Computed values

## Ta4W2Mo3 (P-3m1), (10-10) surface, 7.8 Å thin film
SevenNet-l3i5 (machine-learned potential) results
specific surface energy: 3.23 J/m^2

## Ga2BP3 (P3m1), (11-20) surface, 7.3 Å film
HSE06 hybrid DFT results
IP: 5.83 eV

## Y2Cu2Ga (Cmmm)
r2SCAN meta-GGA results
volume per atom: 19.9 Å3/atom

## PtPd9Au2 (P4/mmm), Vac_Pd^{0} center (site 3 of 4), supercell size: 24 atoms
HISS results
DOS within ~0.4 eV of EF: 0.894 states/eV per atom

## Cs2ZrCl4Br2 (C2/m), Vac_Br^{0} center, 36-atom supercell, referenced to the pure elements
r2SCAN+rVV10 results
formation enthalpy: 3.76 eV

## Nb3VCu8 (C2/m)
BEEF-vdW results
DOS within ~0.4 eV of EF: 0.686 states/eV per atom
mixing enthalpy with respect to Immm NbCu2 and Immm VCu2: 0.036 meV/atom

## MgTiCuIn (P4mm), (110) surface, 10.7 Å thin film
PET-OMat-S (machine-learned potential) results
specific surface energy: 1.05 J/m^2

## B2 thorium monoselenide, (110) surface, 20.4 Å thin film
r2SCAN meta-GGA results
specific surface energy: 1.10 J/m^2

## CoAlCl6, Zn_Co center in a sheet, 1 in every 4 substituted
HSE06 hybrid DFT results
total magnetization of the cell: 1 μ_B
largest local magnetic moment (spin contribution): 0.127 μ_B

## ZrCo4P2 (P42/mnm), (001) surface, 5.2 Å film
r2SCAN meta-GGA results
remark: doubtful
specific surface energy: 2.32 J/m^2

## ScCo6Ge6 (P6/mmm), (10-11) surface, 7.5 Å film
HISS results
remark: doubtful: it includes the strain energy of another functional's geometry
specific surface energy: 2.04 J/m^2

## Nb8Ni3Pt (I4mm)
MACE-MPA-0 (machine-learned potential) results
volume per atom: 16.2 Å3/atom

## SrCaZnP2 (Cmc2_1), (100) surface, 8.2 Å thin film
DFT-LDA results
remark: doubtful: it includes the strain energy of another functional's geometry
specific surface energy: 1.17 J/m^2

## Fe3CoNi3 (R3m)
r2SCAN meta-GGA results
DOS within ~0.2 eV of EF: 0.921 states/eV per atom
spin polarisation in the vicinity of the Fermi level: -71.15 %
largest local magnetic moment (spin contribution): 2.911 μ_B

## Hf2NiC (Cmcm)
BLYP results
DOS within ~0.2 eV of EF: 0.434 states/eV per atom

## Ag2Cu7Al3 (Imm2)
HSE06 hybrid DFT results
DOS within ~0.4 eV of EF: 0.228 states/eV per atom

## Mo7RuN8 (P3m1), C_N center (site 4 of 4), 1 in every 16 substituted
OFR2 results
DOS within ~0.4 eV of EF: 0.398 states/eV per atom

## Ca4RhPd3 (P4/mmm), Rh_Pd^{0} center (site 2 of 3), 32-atom supercell, referenced to the pure elements
HSE06 hybrid DFT results
remark: doubtful: it includes the strain energy of another functional's geometry
formation enthalpy: 0.68 eV

## Fe3CoNi8 (Cmmm), Co_Fe^{0} center (next to 1 Co and 11 Ni), 24-atom supercell, referenced to the pure elements
r2SCAN meta-GGA results
formation enthalpy: 0.58 eV

## Hf4Co7Ge6 (Im-3m)
r2SCAN+rVV10 results
DOS within ~0.4 eV of EF: 0.488 states/eV per atom

## Pb4S3Se (P2_1/m), (100) surface, 7.9 Å thin film
MS2 results
CBM depth below vacuum: 3.33 eV

## FePt2Ni6 (C2/m), (001) surface, 14.4 Å thin film
DFT (PBEsol) results
DOS within ~0.2 eV of EF: 1.246 states/eV per atom
spin polarisation in the vicinity of the Fermi level: -57.27 %
largest local magnetic moment (spin contribution): 2.871 μ_B

## Ni5AuAgIn5 (Cm), Pt_Ni center (site 1 of 3), 1 in every 15 substituted
DFT (PBEsol) results
DOS within ~0.4 eV of EF: 0.485 states/eV per atom

## Y6Al2C (Fm-3m)
DFT (PBEsol) results
DOS within ~0.2 eV of EF: 0.656 states/eV per atom
GH: 45.40 GPa
E_Hill: 109.8 GPa
single-crystal elastic constant C11: 116.0 GPa
single-crystal elastic constant C12: 36.35 GPa
single-crystal elastic constant C44: 49.53 GPa

## HgZnTe2 (P1), Vac_Te^{0} center (site 2 of 6), supercell size: 24 atoms
vdW-DF-cx results
calculated largest energy gap near the Fermi level: 0.683 eV
calculated E_gap (HOMO-LUMO): 0.683 eV

## CaBe2Ge2-type SrPd2Sb2, (100) surface, 6.9 Å thin film
optB88-vdW results
remark: doubtful: it includes the strain energy of another functional's geometry
specific surface energy: 0.77 J/m^2

## CdGa2HfO6 (P-3m1), (10-10) surface, 5.9 Å thin film
HSE06 hybrid DFT results
calculated energy gap: 3.12 eV

## Ca2SnTe3 (Immm), Bi_Sn center, 20% Bi doping
HSE06 hybrid DFT results
calculated largest energy gap near the Fermi level: 1.142 eV
calculated E_gap (HOMO-LUMO): 0.000 eV

## Zr2S (P63/mmc), Sn substituting for Zr, 1 in 16
r2SCAN meta-GGA results
unit-cell edge length a: 3.434 Å
cell length c: 12.04 Å
average of the 3 shortest interatomic distances from the doping site: 2.920 Å
relative change in volume per atom: 0.280 %

## L21 DyAu2In
WC results
total magnetic moment per atom: 1.20 μB per atom

## RbNaMg2Bi2 (P4mm), Vac_Na^{0} center, supercell size: 24 atoms
HSE06 hybrid DFT results
remark: doubtful
total magnetization of the cell: 1 μ_B

## SrLaAu3 (Cmcm), (001) surface, 6.9 Å thin film
WC results
remark: doubtful: it includes the strain energy of another functional's geometry
specific surface energy: 1.17 J/m^2